{"compound": "Mn2NiPtN", "space_group": "P4/mmm", "method": "r²SCAN with spin–orbit coupling", "magnetic anisotropy constant K [MJ/m³]": 2.16, "E_MCA [meV per magnetic atom]": 0.40}
{"compound": "NiPdZnGa", "space_group": "F-43m", "method": "r2SCAN", "450 nm reflectance [%]": 46, "550 nm reflectance [%]": 41, "633 nm reflectance [%]": 54, "650 nm reflectance [%]": 58}
{"compound": "Zr3Pt4", "space_group": "R-3", "method": "r2SCAN", "V/N [Å3/atom]": 18.2}
{"compound": "NiPd2Ag", "space_group": "P4/mmm", "method": "r2SCAN", "principal EFG component V_zz at the Ni site [×10²¹ V/m²]": 1.45, "η_Q(Ni)": 0.00, "abs(C_Q) for Ni [MHz]": 5.67, "highest-frequency Ni NQR line [MHz]": 2.84, "principal EFG component V_zz at the Pd site [×10²¹ V/m²]": 0.31, "η_Q(Pd)": 0.00}
{"compound": "Zr12AgAl3", "space_group": "P4/mmm", "method": "r2SCAN", "unscreened free-carrier plasma energy ħω_p [eV]": 3.02, "lowest plasmon energy ħω_pl [eV]": 15.90, "−ε′/ε″ (633 nm)": 0.18, "absorptance averaged over the solar spectrum in the opaque limit [%]": 37, "visible transmittance T_vis at a film thickness of 10 nm [%]": 21, "spectral width of the hyperbolic regime [eV]": 0.00}
{"compound": "C14H13ClN2PdS", "space_group": "P-1", "method": "r²SCAN+rVV10", "average N Bader charge [e]": -0.58, "average H Bader charge [e]": 0.06, "average Pd Bader charge [e]": 0.57, "average C Bader charge [e]": 0.02, "average S Bader charge [e]": 0.11, "average Cl Bader charge [e]": -0.60}
{"compound": "NaCu4S4", "space_group": "P-3m1", "method": "r2SCAN", "imaginary part of the dielectric constant due to interband transitions at 0.5 eV": 11, "imaginary part of the dielectric constant due to interband transitions at 0.75 eV": 2.0, "imaginary part of the dielectric constant due to interband transitions at 1 eV": 1.8, "imaginary part of the dielectric constant due to interband transitions at 1.25 eV": 1.1, "imaginary part of the dielectric constant due to interband transitions at 1.5 eV": 1.9, "imaginary part of the dielectric constant due to interband transitions at 2 eV": 0.56}
{"compound": "NH4Y(C2O4)(SO4)·H2O", "space_group": "P2_1/c", "method": "r²SCAN+rVV10", "average N Bader charge [e]": -1.15, "average H Bader charge [e]": 0.55, "average Y Bader charge [e]": 2.37, "average C Bader charge [e]": 1.76, "average S Bader charge [e]": 4.11, "average O Bader charge [e]": -1.35}
{"compound": "La7Y", "space_group": "P-6m2", "method": "r2SCAN", "La–La nearest-neighbor distance [angstrom]": 3.74, "shortest La–Y bond length [angstrom]": 3.74}
{"compound": "Rb2KCl3", "space_group": "Immm", "method": "r²SCAN+rVV10", "hull distance [meV atom⁻¹]": 8, "cohesive energy of the solid [eV/atom]": 3.36, "volumetric mass density [g/cm³]": 2.61}
{"compound": "Cu3NiCl8", "space_group": "C2/m", "method": "r²SCAN+U+rVV10", "net magnetic moment μ [μ_B/atom]": 0.00}
{"compound": "Pt6AgZn10", "space_group": "P-31m", "method": "r2SCAN", "computed energy band gap [eV]": 0.00}